First-principles data

Task: estimate the DD-r²SCANH with spin-orbit coupling result for AlAs7In6 (space group R3).
Answer: Eg^dir − Eg (DD-r2SCANH) 0.00 eV

Q: What does DD-r²SCANH with spin-orbit coupling give for CuLiSe4Y2 (space group R3m)?
A: The Eg^dir − Eg (DD-r2SCANH) is 0.65 eV.

Task: estimate the DD-r²SCANH with spin-orbit coupling result for Cs2PdTe2 (space group Immm).
Answer: Eg^dir − Eg (DD-r2SCANH) 0.72 eV

Q: What does DD-r²SCANH with spin-orbit coupling give for AlCuSe2 (space group Pmc2_1)?
A: The Eg^dir − Eg (DD-r2SCANH) is 0.00 eV.

Q: What does DD-r²SCANH with spin-orbit coupling give for AcLuSe3 (space group Pnma)?
A: The Eg^dir − Eg (DD-r2SCANH) is 0.00 eV.

Q: What does DD-r²SCANH with spin-orbit coupling give for Ga2O3 (space group P-3m1)?
A: The Eg^dir − Eg (DD-r2SCANH) is 0.31 eV.

Task: estimate the DD-r²SCANH with spin-orbit coupling result for BaGe3O9Zr (space group P-6c2).
Answer: Eg^dir − Eg (DD-r2SCANH) 0.10 eV

Task: estimate the DD-r²SCANH with spin-orbit coupling result for delafossite CuO2Rh (space group R-3m).
Answer: Eg^dir − Eg (DD-r2SCANH) 0.64 eV

Task: estimate the DD-r²SCANH with spin-orbit coupling result for AgF2Na (space group R-3m).
Answer: Eg^dir − Eg (DD-r2SCANH) 0.39 eV

Task: estimate the DD-r²SCANH result for Al2CaH4O8Si (space group I4_1/a).
Answer: Eg^dir − Eg (DD-r2SCANH) 0.04 eV

Task: estimate the DD-r²SCANH result for Be2TiO4 (space group R-3).
Answer: Eg^dir − Eg (DD-r2SCANH) 0.04 eV

Task: estimate the DD-r²SCANH with spin-orbit coupling result for HfN8Si5 (space group C2/m).
Answer: Eg^dir − Eg (DD-r2SCANH) 0.21 eV

Q: What does DD-r²SCANH with spin-orbit coupling give for BaHgS2 (space group I4/mcm)?
A: The Eg^dir − Eg (DD-r2SCANH) is 0.10 eV.

Task: estimate the DD-r²SCANH with spin-orbit coupling result for I12Mg3Sb2Sn3 (space group P3m1).
Answer: Eg^dir − Eg (DD-r2SCANH) 0.07 eV

Q: What does DD-r²SCANH with spin-orbit coupling give for MgAl2Te4 (space group I-4)?
A: The Eg^dir − Eg (DD-r2SCANH) is 0.00 eV.

Task: estimate the DD-r²SCANH with spin-orbit coupling result for CdSc2SeS3 (space group R-3m).
Answer: Eg^dir − Eg (DD-r2SCANH) 0.00 eV

Task: estimate the DD-r²SCANH with spin-orbit coupling result for Mg2N3Ta (space group C2/m).
Answer: Eg^dir − Eg (DD-r2SCANH) 0.43 eV

Q: What does DD-r²SCANH with spin-orbit coupling give for Al6Os4SiZn (space group C2)?
A: The Eg^dir − Eg (DD-r2SCANH) is 0.27 eV.

Task: estimate the DD-r²SCANH with spin-orbit coupling result for ordered GaSb0.5P0.5 (space group I-42d).
Answer: Eg^dir − Eg (DD-r2SCANH) 0.03 eV

Q: What does DD-r²SCANH with spin-orbit coupling give for F3H3Hg2O2 (space group P2_1)?
A: The Eg^dir − Eg (DD-r2SCANH) is 0.00 eV.

Q: What does DD-r²SCANH with spin-orbit coupling give for AgGaHgSe4Zn (space group I-4)?
A: The Eg^dir − Eg (DD-r2SCANH) is 0.00 eV.

Task: estimate the DD-r²SCANH with spin-orbit coupling result for sulvanite Cu3NbTe4 (space group P-43m).
Answer: Eg^dir − Eg (DD-r2SCANH) 0.55 eV

Q: What does DD-r²SCANH with spin-orbit coupling give for Ca3PbSe4 (space group I4/mmm)?
A: The Eg^dir − Eg (DD-r2SCANH) is 0.00 eV.

Task: estimate the DD-r²SCANH with spin-orbit coupling result for Cs2MgP2S6 (space group P2_1/c).
Answer: Eg^dir − Eg (DD-r2SCANH) 0.18 eV